With LAK on r2SCAN geometries, we obtain for Zn₂SnO₄ (P₄₁₂₂) doped with F on 1.56% of the O sites (7.7×10²⁰ cm⁻³) (supercell with periodic neutral dopants, first shell 3 Zn and 1 Sn, lattice vectors of the undoped host (r2SCAN), local symmetry 1, scalar-relativistic (no SOC)) (remark: the same calculation in HSE06 missed its lab check; another form is close in energy, and other methods may prefer it) a free-carrier optical mass for light polarised along c (rigid-band host, equal electron concentration) of 0.403 m₀ and an optical effective mass normal to c of the undoped host at the same electron density in the rigid-band approximation of 0.398 m₀.

Calculations on a Fe_Ga-Ge_Ga pair in wurtzite gallium nitride (P6₃mc, no. 186) (charge 0, spin 2, about C1 symmetry, nucleus: Ge with 4 N at 1.83 to 1.89 Å, part of the defect, 3.22 Å from the atom with the most spin) with HSE06 hybrid DFT yield an e²qQ/h of ⁷³Ge of 18.7 MHz, an EFG asymmetry parameter η of 0.21, an integrated spin magnetization in the atom's Voronoi volume of 0.004 electrons, an atomic p spin population ρp (PAW sphere) of 0.001 electrons and a d-orbital spin population in the atom's PAW sphere of 0.002 electrons.

With r2SCAN on r2SCAN+rVV10 geometries, we obtain for an F atom (bonded to Xe, and to Zr of the surface) of intact adsorbed XeF2 on monoclinic ZrO₂(1̄11) hydroxylated to 4.5 bridged OH groups/nm² (coverage = 0.75/nm2) (remark: at best metastable, as a reacted form is lower; less sure, as electrons probably drifted into a level that the hole pulls down) a Bader charge of F with the core hole (hole charge included) of -0.02 e and an adsorbate's uptake of Bader electrons in response to core ionisation (overstates the charge transfer) of 0.36.

With DFT (PBEsol), we obtain for Y-doped monoclinic ZrO₂ (P21/c) with Y on 12.5% of cation sites and charge-compensating vacancies on 3.12% of O sites (epitaxial constraint: polar phase (001), biaxial strain 0%, orientation of lowest energy for this phase, 1 SQS, Zr₂₈Y₄O₆₂) (remark: not checked against measurements; a more distorted form of the stress-free polar phase is lower) a ΔE vs. polar Pca21 film of -36.3 meV per formula unit.

Calculations on adsorbed Ta(CH₃)₃(NH)Cl₂ on ε-TaN(101̄1) (N termination) with optB88-vdW//rev-vdW-DF2 (remark: the same calculation in rev-vdW-DF2 missed its lab check; some starts fell apart, so it may be short-lived) yield a formation energy w.r.t. Ta(s) + CH₄(g) + HCl(g) + NH₃(g) + H₂(g) of -3.47 eV.

With r2SCAN+rVV10//rev-vdW-DF2, we obtain for the reaction SiH2Cl2* → SiHCl2* + H* on Co/Si-terminated CoSi(100) precovered with 1.9 (EtCp) per nm² (1.56 nm² cell) (remark: not checked against measurements; it may split as it lands; the slab's lower magnetic state isn't used) a reaction energy E_rxn, non-interacting separate adsorbates of 0.13 eV.

With r2SCAN meta-GGA, we obtain for a Re_Zn center in S3 Se1 Zn4 (P4̄3m, no. 215) (alloy with an ordered atomic arrangement) (remark: the spin is unsure) a μ_Re in the PAW sphere at defect charge state q = -1 of 3.05 Bohr magnetons.

With r2SCAN meta-GGA, we obtain for a Zn atom (bonded to 4 O at 1.91 to 2.02 Å) in amorphous multicomponent oxide with In, Ga and Zn cations in a mole ratio of 2:1:2 (melt-quench model no. 7, without defects) (remark: such values missed their lab check; a learned potential made the glass) a zinc-67 quadrupolar coupling C_Q of -22.3 MHz and an EFG asymmetry parameter η of 0.58.

With one-shot HSE06 on r2SCAN+rVV10 orbitals and geometries, we obtain for an unsupported 5-cation-layer (111) slab cleaved from ferroelectric o-Hf₀.₅Zr₀.₅O₂ (Pca21) (c-axis polarization, alternating hafnium and zirconium planes, HF uptake of 4 per 45 Å² per side) (remark: not checked against measurements; some molecules are loosely bound and turn easily; sensitive to the arrangement of H; the k-mesh can miss a band edge) an ionisation potential at the positive polar surface of 6.68 eV and an electron affinity E_vac − EC on the side with positive bound polarization charge of 1.72 eV.

With ωB97M-V//ωB97X-D3(BJ), we obtain for the gas-phase ion-pair formation e⁻ + WCl₅(thf) → WCl₄(thf)⁺ + Cl⁻ + e⁻ (thf: tetrahydrofuran) (remark: not checked against measurements) a 0 K thermochemical threshold energy of 6.47 eV.

With PBEsol with a finer k-mesh on r2SCAN+rVV10 geometries, we obtain for a short-circuited TiN(111)/HfO₂(001)/TiN(111) capacitor with a polar Pca2_1 film and Ti-terminated electrodes (8 cation planes thick, rock-salt TiN strained to fit the film, abrupt single-domain model, polarization counted from cubic fluorite, with 1/2 O removed for each outermost cation at its top interface, at the bottom electrode) (remark: the same calculation in r2SCAN+rVV10 missed its lab check; electrons in the film probably pin an interface's barrier; includes any change in the interface's bonding) an n-type SBH difference between polarization states (away from minus toward the electrode) of -0.25 eV.

With RPBE on rescaled r2SCAN geometries, we obtain for the N-N pair (interstitial N) in Co (Fm-3m) (108-site supercell, 2.61 Å apart, sharing 2 host neighbours, each N beside 6 Co) (remark: not checked against measurements) a binding energy Eb (positive values indicate an attractive interaction) of -0.194 eV.

With PBEsol on r2SCAN geometries, we obtain for one impact of a neutral 50 eV Ar atom on (101) surface of α-cristobalite SiO₂ with a single-silanol density of 4.9 per nm² (incident along the normal, aimed at a point 0.1 Å from the highest Si atom, on a line that passes 0.87 Å from O at the top and 1.68 Å from H 0.1 Å above the top, slab at 0 K) (remark: not checked against measurements; a longer run might end differently; one trajectory, not a mean) a total-energy difference, final state (relaxed slab, departed species at rest) minus initial state (undisturbed slab, free projectile) of 6.56 eV.

Calculations on the reaction of the SiGe model cluster Si(GeH₃)₂(OH)-GeH₃ with HF₂⁻ and NH₄⁺ in water that breaks the Si–Ge bond (explicit solvation by 3 extra waters, 1 molar etchant in preassociated form, associative channel) with LC-ωPBE-D3(BJ)/SMD//B3LYP-D4 (remark: this method missed its lab check; the change with temperature is unreliable; ωB97M-V's barriers for Ge and SiGe are far above those from measured etch rates) yield a log10 of the Eyring rate constant per bond (s⁻¹) at 80 °C and 1 M preassociated etchant of -1.0.

With r2SCAN with a full core hole, we obtain for an O atom (neighbours Zn at 2.01 Å (which has 5 O), In at 2.15 Å (5 O), In at 2.22 Å (6 O), In at 2.24 Å (5 O)) in amorphous multicomponent oxide with In, Ga and Zn cations in a mole ratio of 4:2:3 (defect-free quenched configuration #5, spectral broadening 1 eV, measured ZnO peak used as the energy calibration standard) (remark: not checked against measurements; a learned potential made the glass) an O K-edge σ_abs at peak 1 of 3 of 1.19 Mb, a X-ray absorption cross-section σ at the 2nd of 3 O K-edge peaks of 0.59 Mb and a σ_abs at the 3rd of 3 O K-edge peaks of 0.56 Mb.

With HSE06 hybrid DFT, we obtain for a Mg_Hf-W_Hf pair in monoclinic hafnia (charge -1, spin 1/2, about C1 symmetry, nucleus: O with 1 W at 1.93 Å and 2 Hf at 2.13 to 2.17 Å, 1.93 Å from the atom with the most spin) a ¹⁷O A_iso of 3.21 MHz, an anisotropic ¹⁷O hyperfine coupling constant b (A∥ = a + 2b) of -5.47 MHz, a nuclear quadrupole coupling constant of ¹⁷O of -2.63 MHz, an EFG asymmetry parameter η of 0.69, an integrated spin magnetization in the atom's Voronoi volume of 0.032 electrons and an atomic p spin population ρp (PAW sphere) of 0.004 electrons.

With PBEsol + non-self-consistent spin-orbit coupling on rescaled r2SCAN geometries, we obtain for an unsupported Ø 0.87 nm nanowire with [100] axial orientation, made of Ru2 Si1 (Pnma, no. 62) (wire stoichiometry Ru₁₆Si₈, 24 atoms in the 1D unit cell) (remark: partly reconstructed from the ideal cut) a density of states at the Fermi level of 0.639 states/(eV atom).

With LAK with a full core hole on r2SCAN geometries, we obtain for an O atom (of a hydroxyl; neighbours In at 2.15 Å (which has 6 O), In at 2.25 Å (6 O), In at 2.27 Å (6 O); H at 0.992 Å; 0.99 Å from the defect) at interstitial H (charge +1; as a hydroxyl; nearest metals In at 2.6 Å, In at 2.6 Å, In at 2.6 Å, In at 2.7 Å and In at 2.8 Å) in amorphous form of In₂O₃ (broadened by 1 eV, energy scale aligned to the experimental peak of ZnO) (remark: not checked against measurements; a learned potential made the glass) an O K-edge σ_abs at peak 1 of 2 of 0.74 Mb and a X-ray absorption cross-section σ at the 2nd of 2 O K-edge peaks of 1.50 Mb.

With r2SCAN+rVV10, we obtain for the reaction O-H* + AlHMe2 → O-AlMe2* + H2 (first ligand exchange) on hydroxylated α-Al2O3(0001), with 15.3 bridging OH per nm² (1.37 nm² cell) (remark: other bonds change too) a zero-point energy correction to the activation barrier from the adsorbed state of -0.10 eV, a zero-point energy of the transition state relative to that of the isolated reactants of -0.01 eV and a zero-point energy correction to the reaction energy (separated reactants to separated products) of -0.13 eV.

Calculations on CH₃CH₂OH on acac-precovered Ir(111) (3.1 acac/nm²) (1.61 nm² cell, acac: acetylacetonate) with optB88-vdW//rev-vdW-DF2 (remark: the same calculation in rev-vdW-DF2 missed its lab check on clean surfaces; the layer has a lower arrangement that the search missed; the search may have missed a lower arrangement of the layer) yield a binding energy to the surface (negative if bound) of -0.48 eV.

With r2SCAN+rVV10 + harmonic transition-state theory on rescaled r2SCAN geometries and vibrations, we obtain for interstitial fluorine diffusion in titanium carbide (Fm3̄m, no. 225) (stable configuration: substitutional F on the C sublattice plus the ejected C atom) (remark: not checked against measurements; one saddle of the network is mostly a move of host atoms, with an assumed prefactor; a lower path may have been missed; most of the impurity would be trapped at vacancies, so a measured diffusivity would be lower) a log10 of the diffusion coefficient in m²/s at 100 °C of -70.8, a log10 of the diffusion coefficient in m²/s at 400 °C of -42.4, a log10 of the diffusion coefficient in m²/s at 800 °C of -28.9, an apparent activation energy of the diffusion coefficient at 400 °C of 4.80 eV and a log₁₀[D₀/(m² s⁻¹)] at 400 °C of -6.4.

Calculations on the gas-phase protolysis MoI4 + HCOOH → Mo(HCOO)I3 + HI with transition-state theory with Eckart tunneling on ωB97M-V//ωB97X-D3(BJ) (remark: this method missed its lab check on rates) yield a log10 of the ratio of reaction rate to collision rate at 100 °C in the high-pressure limit of -9.2, a log10 of the ratio of reaction rate to collision rate at 200 °C in the high-pressure limit of -8.2, a log10 of the ratio of reaction rate to collision rate at 300 °C in the high-pressure limit of -7.5 and a log10 of the ratio of reaction rate to collision rate at 400 °C in the high-pressure limit of -7.0.

Calculations on TaAl3 (I4/mmm) (D022 structure, in shear on (110) along [1-11], other stresses relaxed) with DFT (PBEsol) (remark: the same calculation in r2SCAN missed its lab check; in r2SCAN an instability sets in before the peak) yield a theoretical shear strength at the first true-stress peak of 13.8 GPa.

Calculations on a surface Rh atom (bonded to 9 Rh, and to I of the adsorbate; level with the adsorbate-free surface's top heavy atom; one of 7 alike) beside reacted TiI4 (split into I3Ti (on Rh) and I (on Rh)) on bare Rh(111) slab (coverage = 1.01/nm2) with r2SCAN on r2SCAN+rVV10 geometries (remark: other products may be lower) yield a Bader atomic charge q(Rh) in the electronic ground state of -0.03 e, a Bader charge of Rh with the core hole (hole charge included) of -0.14 e and an initial-state Rh 3d5/2 CLS range over like atoms (max − min) of 0.13 eV.

Calculations on the aqueous cleavage of the Si-Si bond of SiH-Si at a corner of a ten-atom cage cut from silicon and capped with H, as on a (111) face (a cluster model of silicon) by water (helped by H3PO4) (microsolvated by 3 extra waters, 1 mol/L etchant, associative route) with ωB97M-V/SMD//B3LYP-D4 (remark: this method missed its lab check) yield a ΔG‡ component at 25 °C from the electronic energy in vacuum of 126.7 kJ mol⁻¹, a ΔΔG‡_solv (continuum model, 25 °C) of -17.6 kJ mol⁻¹, a ZPE contribution to ΔG‡ at 25 °C of -3.0 kJ mol⁻¹, a thermal enthalpy contribution to the Gibbs free energy of activation at 25 °C of 3.1 kJ mol⁻¹ and an entropy correction (-TΔS) to the Gibbs activation energy at 25 °C of 49.3 kJ mol⁻¹.

With optB86b-vdW on r2SCAN geometries, we obtain for Ni migration by the vacancy mechanism in Nb4N3 (I4/mmm) (on Nb's site, paired with a vacancy of Nb) (remark: the same calculation in r2SCAN missed its lab check; a lower path may be missing) an activation energy of diffusion at a fixed vacancy concentration of 2.95 eV.

Calculations on a Kᵢ center in luzonite Ga₃AlAs₄ (P4̄3m, no. 215) (alloy with an ordered atomic arrangement) with r2SCAN meta-GGA (remark: this charge state isn't settled) yield a Bader charge of the K atom in charge state -1 of 0.72 e.

Calculations on inward diffusive transport of N at the mixed Al–Ni termination of NiAl(110) (N coverage 5.7 nm⁻² (4 per cell), least strongly bound atom, lowest-energy adsorption site → lowest-energy subsurface site (depth ≤ 2.15 Å), others stay on the surface) with rev-vdW-DF2 (remark: not checked against measurements) yield an overall classical barrier height (ZPE excluded) of 1.36 eV, a change in the energy barrier on including zero-point energy of -0.03 eV and a rate prefactor ν at 300 °C of 7.7e+12 s⁻¹.

Calculations on the reaction Pt(CH3)2(CO)2* → Pt(CH3)(CO)2* + CH3* on Si-terminated PtSi(011) (axes b < a < c) precovered with 3.8 CH3 per nm² (supercell area of 1.58 nm²) with rev-vdW-DF2 (remark: this method missed its lab check on clean surfaces' barriers) yield an activation energy (Ea) relative to the adsorbed reactant state of 0.34 eV, an Ea,app (from the gas-phase reactant) of -0.92 eV and a change in transition-state energy from the clean surface, with both energies relative to the gas of 0.13 eV.

Calculations on the aqueous H₂O₂ + W(O)₂(OH)(NHW(O)₂(OH)) reaction that gives W(O)₂(OH)(NH₂) + W(O)₂(OH)(OOH) (purely implicit solvation in pure water, undissociated molecules at 1 M) with DLPNO-CCSD(T)/CBS//B3LYP-D4 plus ωB97M-V/SMD solvation (remark: checked against only a few measurements) yield a free-energy change ΔG from reactants to products at 25 °C of -43.5 kJ mol⁻¹.

Calculations on a Pd_Cd center in cubic cadmium telluride (net magnetization 2 μB (q = 0), 1 μB (q = -1)) with r2SCAN meta-GGA (remark: from an extrapolated curve; such barriers missed their lab check, and real ones can be far lower) yield a height of the crossing point above the initial-state minimum in the configuration coordinate diagram, electron capture at q = 0 of 0.19 eV and a hole capture barrier Eb (classical, CCD, initial charge state q = -1) of 0.43 eV.

Calculations on a Si vacancy containing 3 H atoms close to the interface between Si₄O₅N₂ and the underlying Si(001) (distance from interface 1 into the Si: 3.4 Å) with r2SCAN meta-GGA (remark: one site in one model; a nearby site is lower; a lower state of another sort isn't counted; a broken-symmetry spin state; not checked against measurements) yield a ΔE_rxn for passivation (ref. molecular H₂, EF at Si midgap, neg. = exothermic) of -2.57 eV.